DFT results

monoclinic Zn<sub>3</sub>GaAl<sub>5</sub>Se<sub>10</sub>S<sub>2</sub> (C2) | derived from HSE06, and from the study of doping limits (r2SCAN+rVV10, against HSE06's band edges) | span between the two doping limits: 0.43 eV
orthorhombic MgSi<sub>2</sub>B<sub>12</sub> (Pbam) | derived from HSE06, and from the study of doping limits (r2SCAN, against HSE06's band edges) | span between the two doping limits: 0.62 eV
orthorhombic MgZnPtO<sub>4</sub> (Imma) | derived from HSE06, and from the study of doping limits (r2SCAN, against HSE06's band edges) | span between the two doping limits: 1.57 eV
trigonal YAg<sub>4</sub>Sc<sub>3</sub>S<sub>8</sub> (P3m1) | derived from HSE06, and from the study of doping limits (r2SCAN, against HSE06's band edges) | span between the two doping limits: 0.47 eV
trigonal Al<sub>3</sub>BC<sub>3</sub> (P-3c1) | derived from HSE06, and from the study of doping limits (r2SCAN, against HSE06's band edges) | span between the two doping limits: 2.67 eV
triclinic Na<sub>2</sub>Mg<sub>5</sub>Al<sub>4</sub>P<sub>8</sub> (P1) | derived from HSE06, and from the study of doping limits (r2SCAN, against HSE06's band edges) | span between the two doping limits: -0.77 eV
Li6ZnGeSi2Te2Se8 (P21) | derived from HSE06, and from the study of doping limits (r2SCAN+rVV10, against HSE06's band edges) | span between the two doping limits: 0.76 eV
triclinic Li<sub>2</sub>InGaSi<sub>2</sub>Te<sub>2</sub>Se<sub>6</sub> (P1) | derived from HSE06, and from the study of doping limits (r2SCAN+rVV10, against HSE06's band edges) | span between the two doping limits: 0.72 eV
triclinic Li<sub>2</sub>Ag<sub>2</sub>Zn<sub>2</sub>GeSiO<sub>8</sub> (P1) | derived from HSE06, and from the study of doping limits (r2SCAN, against HSE06's band edges) | span between the two doping limits: 1.00 eV
orthorhombic BaHgS<sub>2</sub> (Pmc2<sub>1</sub>) | derived from HSE06, and from the study of doping limits (r2SCAN, against HSE06's band edges) | span between the two doping limits: 1.54 eV
AgGa5Se8 (P1) | derived from HSE06, and from the study of doping limits (r2SCAN+rVV10, against HSE06's band edges) | span between the two doping limits: 1.22 eV
hexagonal KNbW<sub>6</sub>S<sub>14</sub> (P-6) | derived from HSE06, and from the study of doping limits (r2SCAN+rVV10, against HSE06's band edges) | span between the two doping limits: 0.14 eV
Mg3HgSe4 (I-42m) | derived from HSE06, and from the study of doping limits (r2SCAN+rVV10, against HSE06's band edges) | span between the two doping limits: 2.13 eV
In3AlP4 (P-43m) | derived from HSE06, and from the study of doping limits (r2SCAN, against HSE06's band edges) | span between the two doping limits: 2.61 eV
LiAgZn4Al2O8 (Pc) | derived from HSE06, and from the study of doping limits (r2SCAN, against HSE06's band edges) | span between the two doping limits: 0.32 eV
Zn2PCl (I-42d) | derived from HSE06, and from the study of doping limits (r2SCAN, against HSE06's band edges) | span between the two doping limits: 0.99 eV